First-principles data

r2SCAN+rVV10 run on NbF4 (I4/mmm) finished: largest atomic magnetic moment = 0.41 Bohr magnetons, μ0M = 0.00 T, energy of the lowest non-ferromagnetic order relative to the ferromagnetic state = -95.8 meV per magnetic atom
r2SCAN+U run on orthorhombic Mo2O5 (Pmmn, #59) finished: volume = 13.8 Å3/atom
DFT-r2SCAN run on tetragonal Ta4W (I4/m, #87) finished: bulk modulus B0 = 219 GPa
DFT-r2SCAN run on cubic FeIr3 (I-43m, #217) finished: volume = 13.8 Å3/atom
r2SCAN+rVV10 run on orthorhombic YSbSe4 (Pmn2_1, #31) finished: formation energy = -1.04 eV atom⁻¹
DFT-HSE06 run on monoclinic Cs6MgSc4TiS12 (P2/m, #10) finished: volumetric mass density = 3.90 g/cm^3, energy relative to competing phases = 83 meV/atom
G0W0@HSE06 with spin-orbit coupling run on cubic Ga4As3N (P-43m, #215) finished: signed inversion gap at the G0W0 level (negative when bands are inverted) = 0.29 eV, G0W0 class margin = 0.29 eV, lasting inversion energy from one-shot GW = 0.29 eV
DFT-r2SCAN run on orthorhombic CoPd5Si2(011) (Pmn2_1, #31) finished: surface energy = 1.55 J/m^2
r2SCAN+rVV10 run on tetragonal BaAgCuSiSe4 (I-4, #82) finished: formation energy = -0.90 eV atom⁻¹
r2SCAN+U+rVV10 run on Bi2Co2O5 (Pca21) finished: formation energy = -1.28 eV atom⁻¹
derived from G0W0@HSE06 run on rhombohedral CsGa3Te8Cl12 (R32, #155), start: HSE06 finished: G0W0 correction to the HSE06 band gap = 1.01 eV
DFT-r2SCAN run on orthorhombic YMgTiN3 (Pnma, #62) finished: volume = 13.5 Å3/atom
G0W0@r2SCAN (with r2SCAN's spin-orbit coupling added) run on KSbTe2 (C2/c) finished: calculated spin-orbit-corrected G0W0 minimum direct gap = 1.57 eV, smallest vertical gap minus band gap by single-shot GW including spin-orbit effects = 0.07 eV
PBEsol+DMFT at 600 K with a fixed double counting, paramagnetic run on VFeRuSi (F-43m), double counting: fixed, bands: pbesol, kelvin: 600 finished: DMFT spectral gap in the paramagnetic state = 0.0 eV, mass renormalisation factor within DMFT = 1.80, DMFT-calculated electronic heat capacity coefficient per f.u. = 25.4 mJ/(mol K²), max. long-lived local moment mz (DMFT, PM phase) = 0.79 Bohr magnetons, largest DMFT instantaneous local moment m_inst along the spin quantisation axis = 1.81 Bohr magnetons
r2SCAN+rVV10 run on Hf2TeO6 (P21/c) finished: formation energy = -2.93 eV atom⁻¹
DFT-r2SCAN run on tetragonal Mo4B (P4/mmm, #123) finished: volumetric mass density = 9.22 g/cm^3, energy relative to competing phases = 300 meV/atom, cohesive energy (E_coh) = 5.65 eV atom⁻¹, total density of states (TDOS) at EF = 0.87 per eV per atom
DFT-r2SCAN run on monoclinic W3N5 (Cm, #8) finished: total magnetic moment per atom = 0.00 μB/atom
QSGW run on RbK2LiGe3Si (Pmn21) finished: Eg^dir (QSGW) = 2.88 eV
r2SCAN+rVV10 run on monoclinic MgAuInSe2 (P2_1/m, #11) finished: formation energy = -0.82 eV atom⁻¹
G0W0@r2SCAN run on CsBaSi2NH6F22 (P1) finished: minimum direct gap from r²SCAN-based G₀W₀ = 10.75 eV, Eg,dir − Eg (G0W0 on r2SCAN) = 0.02 eV
DFT-r2SCAN run on tetragonal Zr2VMo5N3 (P4/mmm, #123) finished: bulk modulus B0 = 258 GPa
DFT-r2SCAN run on LaYFe2Rh2GeSi3 (P4mm) finished: total magnetic moment per atom = 0.00 μB/atom
DFT-r2SCAN run on Nb11O14(AsO4)9 (P-4) finished: volumetric mass density = 4.66 g/cm^3, energy relative to competing phases = 9 meV/atom, cohesive energy (E_coh) = 5.56 eV atom⁻¹
DFT-r2SCAN run on monoclinic Cu2NbO3 (P2_1/m, #11) finished: volume = 12.8 Å3/atom